HSE06 on r2SCAN geometries run on amorphous Ga-Zn mixed oxide with a molar Ga-to-Zn ratio of 1:5, O atom (bonded to 1 Ga and 2 Zn; to 1 Ga and 3 Zn without the defect; 3.77 Å from the defect) at interstitial H (charge -1; as a hydroxyl; nearest metals Zn at 2.4 Å, Zn at 2.6 Å, Zn at 2.7 Å, Zn at 2.7 Å and Zn at 2.7 Å) (remark: such values missed their lab check; a learned potential made the glass; metals trap two of the electrons, and in HSE06 such forms are almost never as stable as charge +1; includes a lasting rearrangement of the glass) finished: ¹⁷O quadrupolar coupling constant C_Q = 4.44 MHz
r2SCAN+rVV10 run on α-cristobalite SiO2(101) with 4.9 NH2 per nm², band of the rock of CH3 bonded to C (mixed with the rock of CH2 bonded to C and N; the 3rd highest in wavenumber of 3 such; 2 modes per cell) at the reacting site after the step N-H* + Hf(NEtMe)4 → N-Hf(NEtMe)3* + HNEtMe, 1.6 nm² cell (remark: not checked against measurements; one of several forms of this termination; the product may have lower forms) finished: IR intensity per cell with the field normal to the surface = 5.1 km/mol
hybrid DFT (HSE06) run on magnesium aluminate spinel, Sr incorporated on the Al sublattice finished: shortest Sr–O separation, defect charge +1 = 2.23 Å, off-center displacement of Sr (charge state +1) = 0.00 Å, shortest Sr–O separation, defect charge 0 = 2.25 Å, off-center displacement of Sr (charge state 0) = 0.08 Å, shortest Sr–O separation, defect charge -1 = 2.29 Å, off-center displacement of Sr (charge state -1) = 0.01 Å
r2SCAN with half a core hole run on amorphous In-Ga oxide (In:Ga = 1:5), O atom (neighbours Ga at 1.93 Å (which has 5 O), Ga at 1.96 Å (4 O), In at 2.10 Å (6 O), In at 2.28 Å (6 O); 3.58 Å from the defect) at an O vacancy (charge +2; the missing O was bonded to 3 Ga; nearest metals Ga at 1.6 Å, Ga at 2.4 Å, Ga at 3.1 Å, In at 3.3 Å and Ga at 3.6 Å), 1 eV broadening, energy scale calibrated to ZnO's measured peak (remark: such values missed their lab check; a learned potential made the glass; includes a lasting rearrangement of the glass) finished: O K-edge onset energy (σ = 0.25 Mb) = 532.50 eV, O K-edge XAS intensity-weighted average energy (IWAE, 528–548 eV) = 538.96 eV, energy of the 1st of 4 peaks in the oxygen K-edge X-ray absorption spectrum = 534.6 eV, position of the 2nd of 4 oxygen K-edge absorption peaks = 536.6 eV, hν at O K-edge XAS peak 3 of 4 = 540.4 eV, position of the 4th of 4 absorption peaks at the O K edge = 546.2 eV
r2SCAN+rVV10 run on bare TiN(100), band of the Ti-Cl stretch of Cl bonded to Ti (one mode per cell) at the reacting site after the step HfCl4 → HfCl3* + Cl*, 1.2 nm² cell (remark: the product may have lower forms; less sure, as it couples to atoms that were held) finished: contrib. of named motion to band = 77 %
DFT (r2SCAN) run on amorphous In-Ga-Zn-O (In:Ga:Zn = 2:1:1), O atom (bonded to 1 In, 1 Ga and 2 Zn; 2.80 Å from the defect) at an O vacancy holding one H (charge -1; as H on metal; the missing O was bonded to 2 In and 1 Ga; nearest metals In at 2.0 Å, In at 2.1 Å, Ga at 2.1 Å, Zn at 2.7 Å and Zn at 3.2 Å) (remark: not checked against measurements; a learned potential made the glass; it may ionize in a larger cell; metals trap two of the electrons, and in HSE06 such forms are almost never as stable as charge +1; without the cell's charged background, about 0.2 eV higher per unit of positive charge; with the core hole its sign may differ) finished: O 1s binding energy shift without final-state effects, relative to the O average in the defect-free film = 0.30 eV, initial-state O 1s core-level binding energy shift relative to the same atom in the defect-free structure = -0.25 eV
r2SCAN+rVV10 run on zinc blende Al0.67Sc0.33N with As on 4.17% of the anion sites, stress-free, one quasi-random Al32Sc16N46As2 cell finished: effective coordination number of aluminum = 3.8, average bond length lav of Al = 1.915 Å, effective coordination number of scandium = 4.0, average bond length lav of Sc = 2.087 Å, effective coordination number of nitrogen = 3.8, average bond length lav of N = 1.954 Å
rev-vdW-DF2//r2SCAN+rVV10 run on 5-coordinated surface site of GaF3 (01-12), ligand transfer F* + SOCl2 → Cl* + SOFCl, which hands Cl to a top Ga atom (originally bonded to 5 F), 2.01 nm² surface cell (remark: r2SCAN+rVV10 missed its lab check on barriers; the barrier may be largely the molecule's release from another site) finished: reaction barrier with respect to the adsorbed reactant = 0.79 eV, TS energy relative to separated reactants = -0.31 eV, backward barrier from the adsorbed product state = 0.12 eV
hybrid DFT (HSE06) run on monoclinic zirconia, La incorporated on the Zr sublattice neighboring Ti incorporated on the Zr sublattice, charge -2, spin 1/2, about C1 symmetry, nucleus: La with 7 O at 2.27 to 2.48 Å, part of the defect, 3.8 Å from the atom with the most spin (remark: hardly checked against measurements for such a metal; the isotropic part lacks core polarization) finished: lanthanum-139 principal hyperfine constant closest to zero = 4.96 MHz, intermediate-magnitude principal value of the ¹³⁹La hyperfine tensor = 5.30 MHz, largest-magnitude principal value of the HFC tensor A(¹³⁹La) = 6.72 MHz
DD-PBE0 on HSE06 geometries run on β-Ga2O3 (C2/m), Mg on Ga's site next to S on O's site, charge 0, spin 1/2, on the O site with 3 Ga at a mean 1.91 Å and the Ga site with 6 O at a mean 2.00 Å, about C1 symmetry, nucleus: Ga with 3 O at 1.81 to 1.83 Å and 1 S at 2.21 Å, 2.21 Å from the atom with the most spin (remark: this charge is never the stable one) finished: ⁶⁹Ga quadrupolar coupling constant CQ = 24.4 MHz, Voronoi spin population of the atom = 0.002 electrons
HSE06 (relaxed in HSE06) run on interstitial O in amorphous In-Zn oxide (In:Zn = 1:2), at a site where it rests at charge 0 as a peroxide ion, with O bonded to Zn at 1.97 Å, Zn at 2.08 Å, and O bonded to In at 2.13 Å, In at 2.23 Å, Zn at 2.42 Å (remark: a learned potential made the glass; not checked against measurements, and a related check on crystals missed; one site in one model; includes a lasting rearrangement of the glass) finished: E_CBM - E(2-/-) = 1.00 eV, E(2-/0) - E_VBM = 1.51 eV, E(2-/-) - E_VBM = 1.13 eV
rev-vdW-DF2 run on SiHCl3(ads) → SiHCl2(ads) + Cl(ads) over Cl-precovered (6.9 per nm²) Ni/Si-terminated NiSi(111), surface cell area 1.16 nm² (remark: this method missed its lab check on clean surfaces' barriers; the layer rearranges into a higher form than its reference, and a lower one may exist; the clean surface was searched harder than the layer; it binds differently on the clean surface) finished: transition-state energy relative to that on the clean surface, both referenced to the gas phase = 1.33 eV